Computed values

1. Cd$_{4}$S$_{2}$SeTe (space group P3m1), [0001] axis strained uniaxially by -2%: MACE-MPA-0 (machine-learned potential) lowest optical phonon at the zone centre (negative if imaginary) 26.37 cm⁻¹
2. BaSrRhGe (space group R3m): PET-OMat-S (machine-learned potential) lowest optical phonon at the zone centre (negative if imaginary) 53.05 cm⁻¹
3. KNaAl2Ge2 (space group P4mm): optB86b-vdW lowest optical phonon at the zone centre (negative if imaginary) 54.01 cm⁻¹
4. HfTiV$_{2}$N$_{4}$ (space group Pmm2): GFN1-xTB (tight binding) lowest optical phonon at the zone centre (negative if imaginary) 118.1 cm⁻¹
5. Ni$_{4}$In (space group Imma): PBEsol lowest optical phonon at the zone centre (negative if imaginary) 44.58 cm⁻¹
6. MgZn$_{2}$O$_{3}$ (space group I$\bar{4}$m2): PBEsol lowest optical phonon at the zone centre (negative if imaginary) 116.4 cm⁻¹, mean electronic relative permittivity 4.198, long-wavelength refractive index (mean over directions) 2.049
7. SrLaCu$_{2}$Al$_{12}$ (space group I4/mmm): PET-OMAD-S (machine-learned potential) lowest optical phonon at the zone centre (negative if imaginary) 37.60 cm⁻¹
8. lead pyrotantalate (space group C2/m): MACE-MPA-0 (machine-learned potential) (remark: doubtful: it relaxed to a cell whose proportions differ from the given one's by over 8%) lowest optical phonon at the zone centre (negative if imaginary) 47.47 cm⁻¹